DFT results

cubic Ta3Al2 (P4132)
functional: r2SCAN meta-GGA
unscreened plasma frequency: 1.71 eV
Fermi velocity vF (rms): 1.74 ×10⁵ m/s
ρ·λ: 32.5 ×10⁻¹⁶ Ω m²

tetragonal BaRh4Sn6 (I-42m)
functional: r2SCAN meta-GGA
unscreened plasma frequency: 2.73 eV
Fermi velocity vF (rms): 4.57 ×10⁵ m/s
ρ·λ: 33.1 ×10⁻¹⁶ Ω m²
minimum plasma frequency: 1.75 eV
plasma frequency along the direction where it is highest: 3.11 eV
ρλ product along the best axis: 26.7 ×10⁻¹⁶ Ω m²

MgIn5Ga (P4/mmm)
functional: r2SCAN meta-GGA
unscreened plasma frequency: 7.80 eV
Fermi velocity vF (rms): 11.5 ×10⁵ m/s
ρ·λ: 9.85 ×10⁻¹⁶ Ω m²
minimum plasma frequency: 7.65 eV
plasma frequency along the direction where it is highest: 8.10 eV
ρλ product along the best axis: 9.21 ×10⁻¹⁶ Ω m²

trigonal ZrV8W3 (P3m1)
functional: r2SCAN meta-GGA
unscreened plasma frequency: 3.02 eV
Fermi velocity vF (rms): 3.12 ×10⁵ m/s
ρ·λ: 17.4 ×10⁻¹⁶ Ω m²
minimum plasma frequency: 2.06 eV
plasma frequency along the direction where it is highest: 3.40 eV
ρλ product along the best axis: 14.0 ×10⁻¹⁶ Ω m²

rhombohedral CaCu (R-3m)
functional: r²SCAN+rVV10
unscreened plasma frequency: 4.80 eV
Fermi velocity vF (rms): 6.43 ×10⁵ m/s
ρ·λ: 14.6 ×10⁻¹⁶ Ω m²
minimum plasma frequency: 4.68 eV
plasma frequency along the direction where it is highest: 4.86 eV
ρλ product along the best axis: 14.2 ×10⁻¹⁶ Ω m²

Y6Si2C (P21/c)
functional: r2SCAN meta-GGA
unscreened plasma frequency: 1.36 eV
Fermi velocity vF (rms): 1.62 ×10⁵ m/s
ρ·λ: 51.3 ×10⁻¹⁶ Ω m²
minimum plasma frequency: 1.16 eV
plasma frequency along the direction where it is highest: 1.51 eV
ρλ product along the best axis: 45.3 ×10⁻¹⁶ Ω m²

cubic RhIrSi (F-43m)
functional: r2SCAN meta-GGA
unscreened plasma frequency: 8.41 eV
Fermi velocity vF (rms): 7.23 ×10⁵ m/s
ρ·λ: 5.75 ×10⁻¹⁶ Ω m²

tetragonal MnPdPtGa (I-4m2)
functional: r2SCAN meta-GGA
unscreened plasma frequency: 4.52 eV
Fermi velocity vF (rms): 6.51 ×10⁵ m/s
ρ·λ: 16.4 ×10⁻¹⁶ Ω m²
minimum plasma frequency: 2.66 eV
plasma frequency along the direction where it is highest: 5.20 eV
ρλ product along the best axis: 12.7 ×10⁻¹⁶ Ω m²

tetragonal Mg5Ga2Bi (I4/mcm)
functional: r2SCAN meta-GGA
unscreened plasma frequency: 4.07 eV
Fermi velocity vF (rms): 5.70 ×10⁵ m/s
ρ·λ: 18.6 ×10⁻¹⁶ Ω m²
minimum plasma frequency: 3.49 eV
plasma frequency along the direction where it is highest: 4.33 eV
ρλ product along the best axis: 16.8 ×10⁻¹⁶ Ω m²

La3Ga4Al7 (C2/m)
functional: r2SCAN meta-GGA
unscreened plasma frequency: 3.56 eV
Fermi velocity vF (rms): 6.21 ×10⁵ m/s
ρ·λ: 25.8 ×10⁻¹⁶ Ω m²
minimum plasma frequency: 3.21 eV
plasma frequency along the direction where it is highest: 3.74 eV
ρλ product along the best axis: 22.9 ×10⁻¹⁶ Ω m²

tetragonal SrRu2Zn2B (P4/mmm)
functional: r2SCAN meta-GGA
unscreened plasma frequency: 3.09 eV
Fermi velocity vF (rms): 3.05 ×10⁵ m/s
ρ·λ: 17.7 ×10⁻¹⁶ Ω m²
minimum plasma frequency: 2.99 eV
plasma frequency along the direction where it is highest: 3.28 eV
ρλ product along the best axis: 17.2 ×10⁻¹⁶ Ω m²

Nb4Mo3Ir (Pmmm)
functional: r2SCAN meta-GGA
unscreened plasma frequency: 5.26 eV
Fermi velocity vF (rms): 5.20 ×10⁵ m/s
ρ·λ: 10.4 ×10⁻¹⁶ Ω m²
minimum plasma frequency: 4.94 eV
plasma frequency along the direction where it is highest: 5.51 eV
ρλ product along the best axis: 9.65 ×10⁻¹⁶ Ω m²

cubic MnIrPd6 (Fm-3m)
functional: r2SCAN meta-GGA
unscreened plasma frequency: 5.07 eV
Fermi velocity vF (rms): 3.65 ×10⁵ m/s
ρ·λ: 7.89 ×10⁻¹⁶ Ω m²

hexagonal Ca2MnGa3 (P63/mmc)
functional: r2SCAN meta-GGA
unscreened plasma frequency: 3.65 eV
Fermi velocity vF (rms): 5.71 ×10⁵ m/s
ρ·λ: 22.4 ×10⁻¹⁶ Ω m²
minimum plasma frequency: 2.11 eV
plasma frequency along the direction where it is highest: 4.22 eV
ρλ product along the best axis: 17.5 ×10⁻¹⁶ Ω m²

rhombohedral LaYTeS (R3m)
functional: r²SCAN+rVV10
unscreened plasma frequency: 1.04 eV
Fermi velocity vF (rms): 2.90 ×10⁵ m/s
ρ·λ: 143 ×10⁻¹⁶ Ω m²
minimum plasma frequency: 0.83 eV
plasma frequency along the direction where it is highest: 1.14 eV
ρλ product along the best axis: 126 ×10⁻¹⁶ Ω m²

orthorhombic Y2Zn2Al (Cmmm)
functional: r2SCAN meta-GGA
unscreened plasma frequency: 4.28 eV
Fermi velocity vF (rms): 4.53 ×10⁵ m/s
ρ·λ: 13.2 ×10⁻¹⁶ Ω m²
minimum plasma frequency: 3.25 eV
plasma frequency along the direction where it is highest: 4.82 eV
ρλ product along the best axis: 10.1 ×10⁻¹⁶ Ω m²

monoclinic Fe2InO4 (C2/m)
functional: r²SCAN+U
unscreened plasma frequency: 1.99 eV
Fermi velocity vF (rms): 3.79 ×10⁵ m/s
ρ·λ: 46.7 ×10⁻¹⁶ Ω m²
minimum plasma frequency: 0.28 eV
plasma frequency along the direction where it is highest: 3.40 eV
ρλ product along the best axis: 16.1 ×10⁻¹⁶ Ω m²

orthorhombic SrCuIn4 (Cmcm)
functional: r2SCAN meta-GGA
unscreened plasma frequency: 4.91 eV
Fermi velocity vF (rms): 8.61 ×10⁵ m/s
ρ·λ: 18.9 ×10⁻¹⁶ Ω m²
minimum plasma frequency: 4.63 eV
plasma frequency along the direction where it is highest: 5.36 eV
ρλ product along the best axis: 17.0 ×10⁻¹⁶ Ω m²

Ho2Co2Al (Immm)
functional: r2SCAN meta-GGA
unscreened plasma frequency: 2.45 eV
Fermi velocity vF (rms): 2.46 ×10⁵ m/s
ρ·λ: 21.8 ×10⁻¹⁶ Ω m²
minimum plasma frequency: 2.21 eV
plasma frequency along the direction where it is highest: 2.70 eV
ρλ product along the best axis: 19.1 ×10⁻¹⁶ Ω m²

trigonal CuZnSe2 (P3m1)
functional: r2SCAN meta-GGA
unscreened plasma frequency: 3.28 eV
Fermi velocity vF (rms): 4.38 ×10⁵ m/s
ρ·λ: 20.6 ×10⁻¹⁶ Ω m²
minimum plasma frequency: 2.71 eV
plasma frequency along the direction where it is highest: 3.53 eV
ρλ product along the best axis: 17.5 ×10⁻¹⁶ Ω m²

tetragonal Hf2Ni3IrSi4 (P-4m2)
functional: r2SCAN meta-GGA
unscreened plasma frequency: 3.42 eV
Fermi velocity vF (rms): 4.55 ×10⁵ m/s
ρ·λ: 21.9 ×10⁻¹⁶ Ω m²
minimum plasma frequency: 3.30 eV
plasma frequency along the direction where it is highest: 3.65 eV
ρλ product along the best axis: 21.5 ×10⁻¹⁶ Ω m²

orthorhombic BaPdAl4 (Pmma)
functional: r2SCAN meta-GGA
unscreened plasma frequency: 3.34 eV
Fermi velocity vF (rms): 5.95 ×10⁵ m/s
ρ·λ: 27.1 ×10⁻¹⁶ Ω m²
minimum plasma frequency: 2.92 eV
plasma frequency along the direction where it is highest: 3.69 eV
ρλ product along the best axis: 21.0 ×10⁻¹⁶ Ω m²

B1 HoSe
functional: r2SCAN meta-GGA
unscreened plasma frequency: 6.79 eV
Fermi velocity vF (rms): 9.31 ×10⁵ m/s
ρ·λ: 10.5 ×10⁻¹⁶ Ω m²

monoclinic Sc3Hf2N4 (C2/m)
functional: r2SCAN meta-GGA
unscreened plasma frequency: 2.94 eV
Fermi velocity vF (rms): 3.63 ×10⁵ m/s
ρ·λ: 22.7 ×10⁻¹⁶ Ω m²
minimum plasma frequency: 2.60 eV
plasma frequency along the direction where it is highest: 3.20 eV
ρλ product along the best axis: 18.5 ×10⁻¹⁶ Ω m²